elementary step HF* + O* → OH* + F* on tetragonal WSi2(112) with Si termination by optB88-vdW//rev-vdW-DF2 (remark: the same calculation in rev-vdW-DF2 missed its lab check; the surface itself rearranges; a lower minimum lies just before the saddle; the saddle is mainly another motion than the bond's breaking; the top lies below the separated reactants or products) → E_act vs. separately adsorbed reactants -0.21 eV
hcp Ru [P63/mmc], Mn on Ru's site next to a vacancy of Ru, in the lowest form on its migration path by PBEsol (remark: a rival form or path lies close; this method missed its lab check) → minimum principal component of the elastic dipole tensor (positive = expansive) -14.3 eV, middle principal value of the elastic dipole tensor P_ij (positive = expands the crystal) -12.9 eV, largest eigenvalue of the defect force-dipole tensor (positive when the defect expands the lattice) -11.1 eV
O-vacancy defect near the interface of an amorphous HfO2 film on amorphous In2O3, 2.0 Å into the amorphous HfO2 from interface 1, total charge +1, reaction: H in the O vacancy → the vacancy + H on a nearby anion by HISS + transition-state theory with a kT/h prefactor (remark: one path at one site in one model; the products have a lower arrangement; not checked against measurements) → base-10 logarithm of the reverse rate constant (s⁻¹) including zero-point energy at 125 °C 0.8, base-10 logarithm of the reverse rate constant (s⁻¹) including zero-point energy at 400 °C 6.0
elementary step CH3C(CH2)(CH3)N* + * → CH3C(CH2)CH3* + N* on Mo3Si(110) with Si termination by rev-vdW-DF2 (remark: this method missed its lab check) → E_a from the adsorbed reactant 1.09 eV
carbon substituted for silicon at the coincidence interface between silicon-terminated CoSi2(111) and titanium (0001), one solute atom per 0.86 nm², matched at 7:12 surface cells, rotated by 10.9°, Ti strained by -2.2% and -2.2% by RPBE (remark: the same calculation in r2SCAN missed its lab check; an idealized interface, with no sites tried inside the Ti; the partner has distorted; the fracture surfaces are metastable; the interface was relaxed in a higher electronic state; a lower, rearranged form isn't counted; the conductor would break within itself first) → ΔW_sep per solute atom (Rice-Wang), solute on the CoSi2 fracture surface, negative for embrittlement 1.52 eV
amorphous InGaZnO4 cooled from the melt at 270 K/ps, O atom (bonded to 1 Ga and 2 Zn; 2.50 Å from the defect) at interstitial H (charge +1; as a hydroxyl; nearest metals Zn at 2.6 Å, In at 2.6 Å, In at 2.7 Å, Ga at 3.4 Å and Ga at 3.4 Å) by r2SCAN (remark: not checked against measurements; a learned potential made the glass; without the cell's charged background, about 0.2 eV higher per unit of positive charge; with the core hole its sign may differ) → O 1s BE shift (initial state only) vs. mean O BE of the defect-free film -0.04 eV, O 1s binding energy shift in the initial-state approximation, relative to the same atom without the defect 0.46 eV
freestanding (111)-oriented HfO2 thin film 5 cation layers thick, cut from the ferroelectric orthorhombic Pca2_1 phase, polar axis c, with 3 NH3 taken up on each face per 45 Å² cell by r²SCAN+rVV10 (remark: not checked against measurements; includes the effect of the field from its faces' net charge) → slab energy in excess of the bulk crystal and free NH3 at 0 K, divided by the total area of both surfaces 0.548 J m-2, excess energy over the bulk monoclinic (P21/c) polymorph and free NH3 molecules at 0 K 198.4 meV per cation, integral adsorption energy per NH3, starting from the uncovered film (negative for exothermic uptake) -1.136 eV
amorphous indium gallium zinc oxide with an atomic ratio of In:Ga:Zn = 2:1:2, O atom (neighbours In at 2.09 Å (which has 5 O), In at 2.12 Å (4 O), In at 2.23 Å (6 O), In at 2.47 Å (7 O); 2.52 Å from the defect) at an O vacancy (charge 0; the missing O was bonded to 3 In; nearest metals In at 1.8 Å, In at 1.9 Å, In at 2.5 Å, In at 3.2 Å and Zn at 3.5 Å) by HSE06 on r²SCAN geometries (remark: such values missed their lab check; a learned potential made the glass) → nuclear quadrupole coupling constant C_Q of ¹⁷O 2.59 MHz, quadrupolar asymmetry parameter η_Q 0.04